MoSmO3 (space group No. 62) by r²SCAN+U => density 7.63 g cm⁻³
cristobalite-like germanium diselenide (space group No. 122) by r²SCAN+rVV10 => density 4.73 g cm⁻³, energy above the convex hull of competing phases -34 meV per atom, atomisation energy per atom 3.46 eV/atom; vs measured: GeSe2 (layered, α-GeS2 type, P21/c): density = 4.39 g/cm³; GeSe2 (phase not stated): cohesive energy = 3.14 eV per atom (heats of formation)
HgSrO2 (space group No. 166) by r²SCAN+rVV10 => density 6.70 g cm⁻³, energy above the convex hull of competing phases -131 meV per atom, atomisation energy per atom 3.97 eV/atom
NiTiB2O6 (space group No. 148) by r²SCAN+U => density 4.15 g cm⁻³, energy above the convex hull of competing phases -8 meV per atom
Ga4OSe4 (space group No. 166) by r2SCAN meta-GGA => density 4.64 g cm⁻³, atomisation energy per atom 3.60 eV/atom
actinium oxide (space group No. 12) by r2SCAN meta-GGA => density 9.01 g cm⁻³, energy above the convex hull of competing phases 24 meV per atom, atomisation energy per atom 6.68 eV/atom; vs measured: Ac2O3 (P-3m1): density = 9.19 g/cm³ (printed as specific gravity)
Se6O11F2 (space group No. 5) by r²SCAN+D4 => density 4.15 g cm⁻³, energy above the convex hull of competing phases 14 meV per atom
vanadium(V) oxide (space group No. 5) by r²SCAN+rVV10 => density 3.76 g cm⁻³, energy above the convex hull of competing phases 50 meV per atom, atomisation energy per atom 5.90 eV/atom; vs measured: V2O5 (Pmmn): density = 3.35 g/cm³ (298 K), cohesive energy = 5.68 eV per atom (atomization enthalpy at 298 K, from measured heats, thermochemical cycle)
HfPb2GeO6 (space group No. 160) by r2SCAN meta-GGA => density 10.02 g cm⁻³, atomisation energy per atom 5.45 eV/atom
InGe2SbTe6 (space group No. 146) by r²SCAN+rVV10 => density 5.93 g cm⁻³, energy above the convex hull of competing phases -3 meV per atom, atomisation energy per atom 3.05 eV/atom
Zr8N5 (space group No. 115) by r2SCAN meta-GGA => density 6.82 g cm⁻³, energy above the convex hull of competing phases 31 meV per atom, atomisation energy per atom 6.86 eV/atom, DOS at EF 0.44 per eV per atom
Zn4MgO5 (space group No. 36) by r2SCAN meta-GGA => density 5.14 g cm⁻³, energy above the convex hull of competing phases 20 meV per atom, atomisation energy per atom 4.06 eV/atom
NbZr6YN8 (space group No. 225) by DFT (PBEsol) => density 7.38 g cm⁻³, energy above the convex hull of competing phases 24 meV per atom, DOS at EF 0.33 per eV per atom
Be4CuO4F (space group No. 164) by r²SCAN+U => density 3.90 g cm⁻³, energy above the convex hull of competing phases 8 meV per atom
Ni2FeCrB4 (space group No. 25) by r2SCAN meta-GGA => density 6.92 g cm⁻³, energy above the convex hull of competing phases 29 meV per atom, atomisation energy per atom 5.56 eV/atom, DOS at EF 0.33 per eV per atom
CaHf5TiTaCo7Sb8 (space group R3m) by DFT (PBEsol) => density 9.84 g cm⁻³, energy above the convex hull of competing phases 13 meV per atom, DOS at EF 0.08 per eV per atom